DFT results

Within PET-MAD-S 1.6 (machine-learned potential), rhombohedral FrRb2Ag3As2 (space group No. 166) (remark: without LO-TO splitting) is found to have a highest zone-center phonon of 225 cm⁻¹.
rhombohedral V4Nb (space group No. 166) (at 12 GPa) was studied in r2SCAN+SOC, where its density of states within about 0.2 eV of the Fermi level equals 1.514 states/eV per atom.
Experimentally, RbCN (Fm-3m) has a formation enthalpy of -117 kJ/mol (298.15 K). Within vdW-DF-cx, orthorhombic RbCN (space group No. 59) is found to have a formation energy of -0.40 eV per atom.
Within HISS, tetragonal Ca4S3Se (space group No. 123) (at 1.5 GPa) is found to have a calculated band gap of 3.65 eV.
Within r2SCAN+SOC, Ca4N2HBr (space group R-3m) (remark: doubtful) is found to have a hole mass (harmonic mean over directions) of 2.913 m_e.
orthorhombic HfMoB2 (space group No. 38) was studied in HSE06, where its volume equals 11.3 Å³ per atom.
tetragonal SrTi2C2 (space group No. 139) (on the lattice of SrMn2C2) was studied in HSE06, where its calculated band gap equals 0.00 eV.
Within HSE06, rhombohedral GeSbTe3 (space group No. 160) (-2.4% uniaxial strain along [1-100], other dimensions held) is found to have a calculated band gap of 0.00 eV.